Simulation summary

TaNb5Cd3Ag (Amm2) by PET-MAD-S 1.6 (machine-learned potential) -> shear modulus (Hill average) 45.78 GPa, Young's modulus (Hill average) 122.0 GPa, highest zone-centre vibration of the computed cell 218.0 cm⁻¹, energy of mixing from Ta6Cd3Ag and Nb6Cd3Ag in the Amm2 structure -3.595 meV/atom, Poisson's ratio (Hill average) 0.333, longitudinal speed of sound in a polycrystal 4.347 km/s
NiAuPb2 (P-3m1) by PET-OMat-S (machine-learned potential) -> shear modulus (Hill average) 20.81 GPa, Young's modulus (Hill average) 56.56 GPa, elastic constant C11 85.77 GPa, elastic constant C12 50.46 GPa, elastic constant C13 53.76 GPa, elastic constant C33 125.5 GPa
rhombohedral palladium ruthenium fluoride (PdRuF₆) (R-3) by PBEsol -> shear modulus (Hill average) 22.34 GPa, Young's modulus (Hill average) 55.66 GPa, elastic constant C11 57.63 GPa, elastic constant C12 11.78 GPa, elastic constant C13 32.49 GPa, elastic constant C33 77.08 GPa
tetragonal Ti₂Pt₂SiGe (P-4m2) by PBEsol -> shear modulus (Hill average) 69.05 GPa, Young's modulus (Hill average) 183.0 GPa, highest zone-centre vibration of the computed cell 357.1 cm⁻¹, energy of mixing from TiPtGe and TiPtSi in the F-43m structure -1.245 meV/atom, Poisson's ratio (Hill average) 0.325, longitudinal speed of sound in a polycrystal 5.270 km/s
monoclinic Lu₂AgP₂O (C2/m) by MACE-MPA-0 (machine-learned potential) -> shear modulus (Hill average) 48.67 GPa, Young's modulus (Hill average) 125.4 GPa, Poisson's ratio (Hill average) 0.289, longitudinal speed of sound in a polycrystal 4.428 km/s, transverse speed of sound in a polycrystal 2.414 km/s, elastic Debye temperature 307.3 K
YGa4ScN6 (P3m1) by SevenNet-l3i5 (machine-learned potential) (remark: doubtful: the cell is unstable against strain in DFT) -> shear modulus (Hill average) 53.66 GPa, Young's modulus (Hill average) 144.2 GPa, elastic constant C11 247.4 GPa, elastic constant C12 103.0 GPa, elastic constant C13 101.5 GPa, elastic constant C33 284.9 GPa
rhombohedral titanium gallium sulfide (Ti₂GaS) (R3m) by SevenNet-l3i5 (machine-learned potential) -> shear modulus (Hill average) 39.82 GPa, Young's modulus (Hill average) 107.6 GPa, elastic constant C11 165.5 GPa, elastic constant C12 102.5 GPa, elastic constant C13 102.5 GPa, elastic constant C33 142.6 GPa
tetragonal Sc-Zr-Rh compound Sc₄ZrRh (P4/mmm) by PET-OMat-S (machine-learned potential) -> shear modulus (Hill average) 28.54 GPa, Young's modulus (Hill average) 75.46 GPa, elastic constant C11 123.4 GPa, elastic constant C12 41.74 GPa, elastic constant C13 59.38 GPa, elastic constant C33 77.31 GPa
tetragonal barium silver telluride (BaAg₂Te₂) (I4/mmm) by PET-OMAD-S (machine-learned potential) -> shear modulus (Hill average) 16.41 GPa, Young's modulus (Hill average) 43.87 GPa, elastic constant C11 74.39 GPa, elastic constant C12 21.65 GPa, elastic constant C13 33.33 GPa, elastic constant C33 79.80 GPa
trigonal Hf₂TiGeC₄ (P3m1) by PBEsol -> shear modulus (Hill average) 48.66 GPa, Young's modulus (Hill average) 132.5 GPa, elastic constant C11 237.2 GPa, elastic constant C12 117.8 GPa, elastic constant C13 128.7 GPa
tetragonal NaKSeO₄ (I-4) by PBEsol -> shear modulus (Hill average) 5.55 GPa, Young's modulus (Hill average) 15.44 GPa, elastic constant C11 38.74 GPa, elastic constant C12 20.84 GPa, elastic constant C13 19.46 GPa
tetragonal V-In compound V₂In (I4/mmm) by PET-OMat-S (machine-learned potential) -> shear modulus (Hill average) 78.65 GPa, Young's modulus (Hill average) 195.4 GPa, elastic constant C11 213.8 GPa, elastic constant C12 109.7 GPa, elastic constant C13 73.50 GPa, elastic constant C33 202.5 GPa
cotunnite-type magnesium hydride by r2SCAN -> shear modulus (Hill average) 28.55 GPa, Young's modulus (Hill average) 74.70 GPa, energy relative to the rutile structure 95.13 meV/atom, Poisson's ratio (Hill average) 0.308, longitudinal speed of sound in a polycrystal 7.551 km/s
Hg4As5P3 (P1) by PBEsol -> shear modulus (Hill average) 24.90 GPa, Young's modulus (Hill average) 64.92 GPa, highest zone-centre vibration of the computed cell 361.8 cm⁻¹, energy of mixing from HgP2 and HgAs2 in the Pna21 structure 24.07 meV/atom, Poisson's ratio (Hill average) 0.303, longitudinal speed of sound in a polycrystal 3.571 km/s
monoclinic Sn₃SSe₂ (C2/c) by PET-OMAD-S (machine-learned potential) -> shear modulus (Hill average) 22.48 GPa, Young's modulus (Hill average) 59.06 GPa, Poisson's ratio (Hill average) 0.314, longitudinal speed of sound in a polycrystal 3.731 km/s, transverse speed of sound in a polycrystal 1.944 km/s, elastic Debye temperature 220.3 K
tetragonal titanium rhodium copper silicide (TiRhCuSi₂) (I-4m2) by PET-OMat-S (machine-learned potential) -> shear modulus (Hill average) 40.19 GPa, Young's modulus (Hill average) 111.2 GPa, elastic constant C11 171.7 GPa, elastic constant C12 152.4 GPa, elastic constant C13 134.1 GPa, elastic constant C33 276.9 GPa